Computed values

PtCoNi2Si2 in P4mm (on the lattice of PtPdNi2Si2) was studied in DFT (LDA), where its net magnetization equals 0.02 Bohr magnetons per atom.
Within DFT (LDA), ScAg2GaS4 in I-4 is found to have a mean atomic volume of 21.4 Å^3/atom.
MgPdAu<sub>6</sub> in I4/mmm, tetragonal was studied in hybrid DFT (HSE06), where its enthalpy of formation equals -0.28 eV atom⁻¹.
Within SevenNet-l3i5 (machine-learned potential), gamma′-Ni<sub>3</sub>Al (ε<sub>biax</sub> = +3.6% in the (110) plane, all other strains zero) is found to have a lowest zone-center optical phonon frequency (negative if imaginary) of 159.8 1/cm.
Cs<sub>3</sub>AgO<sub>2</sub> in Ibam, orthorhombic was studied in MS0, where its enthalpy of formation equals -0.94 eV atom⁻¹.
Within r2SCAN+D3(BJ), Nb<sub>2</sub>SeS<sub>3</sub> in P-3m1, trigonal is found to have a density of states within about 0.4 eV of the Fermi energy of 0.513 states/eV per atom, a Γ-point frequency of the computational cell's topmost phonon branch of 386.4 1/cm and a ΔH<sub>mix</sub> relative to NbSe<sub>2</sub> (P-3m1) and NbS<sub>2</sub> (P-3m1) of -0.563 meV per atom.
Within DFT-PBEsol, Pb<sub>4</sub>Hg<sub>2</sub>Se<sub>2</sub>TeS<sub>3</sub> in C2, monoclinic is found to have a lowest zone-center optical phonon frequency (negative if imaginary) of -45.39 1/cm.
Cd<sub>3</sub>HgSe<sub>2</sub>Te<sub>2</sub> in P3m1, trigonal was studied in HSE12, where its mean atomic volume equals 32.0 Å^3/atom.
ZrAuGa in F-43m, cubic was studied in DFT-PBEsol, where its mean atomic volume equals 20.0 Å^3/atom.
Within DFT (r2SCAN), BaBiS3 in Imma (remark: without LO-TO splitting) is found to have an ω<sub>max</sub>(Γ) of 268 1/cm.
CaCdGe in P4/nmm, tetragonal was studied in r2SCAN-L, where its mean atomic volume equals 23.7 Å^3/atom.
OsRuSb4 in P2/m was studied in OFR2 (remark: doubtful: the gap is so narrow that the bands may be inverted), where its CBM effective mass equals 0.73 mₑ.
Ba4Li3AgSb4 in Imm2 was studied in DFT (LDA), where its directionally averaged hole effective mass (harmonic mean) equals 0.201 mₑ.
Li<sub>2</sub>PbF<sub>6</sub> in P-31m, trigonal was studied in DFT (r2SCAN), where its lowest zone-center optical phonon frequency (negative if imaginary) equals 135.3 1/cm, its mean high-frequency relative permittivity equals 2.451, its isotropically averaged refractive index n(λ → ∞) equals 1.566 and its birefringence Δn (n<sub>e</sub> − n<sub>o</sub>) equals 0.005.
Within DFT-PBEsol, CdHg<sub>5</sub>S<sub>4</sub>Te<sub>2</sub> in P3m1, trigonal (uniaxial strain ε = +3% along [11-20]) (remark: without LO-TO splitting) is found to have an ω<sub>max</sub>(Γ) of 269 1/cm.
NaCl-type InAs (biaxially strained by -2% in the (001) plane) was studied in hybrid DFT (HSE06), where its density of states within about 0.2 eV of the Fermi energy equals 0.470 states/eV per atom, its mean Fermi speed equals 8.867 10⁵ m/s, its E(ε) − E(0) equals 9.750 meV per atom and its mean in-plane normal stress in the tension-positive convention equals -3.435 GPa.
Within DFT-PBEsol, Ta<sub>4</sub>Cu<sub>3</sub> in P6/mmm, hexagonal is found to have a bulk elastic modulus of 204 GPa.
Within MACE-MPA-0+D3(BJ) (machine-learned potential), SrTe<sub>2</sub>O<sub>6</sub> in R3, rhombohedral is found to have a bulk elastic modulus of 52 GPa.
AlB2N3 in P3m1 (+1% biaxial strain in the (11-20) plane) was studied in DFT (r2SCAN), where its lattice strain Δd/d<sub>0</sub> of the (11-20) planes equals -0.449 %.
BaSr<sub>3</sub>SnGe<sub>3</sub> in Pmm2, orthorhombic was studied in r2SCAN+SOC, where its density of states within about 0.2 eV of the Fermi energy equals 0.301 states/eV per atom.
Within SCAN, α-B<sub>6</sub>O is found to have a computed direct gap E<sub>g</sub>,dir of 2.128 eV.
Within DFT-PBEsol, Ca<sub>4</sub>Si<sub>2</sub>Se<sub>7</sub>S in Pm, monoclinic (biaxially strained by +0.8% in the (100) plane) is found to have a mean atomic volume of 24.9 Å^3/atom.
Within hybrid DFT (HSE06), GeSb<sub>4</sub>STe<sub>6</sub> in P-3m1, trigonal is found to have a computed direct gap E<sub>g</sub>,dir of 0.486 eV.
HPbSeCl in C2/m, monoclinic (biaxially strained by +3% in the (001) plane) was studied in DFT (r2SCAN), where its computed direct gap E<sub>g</sub>,dir equals 2.155 eV.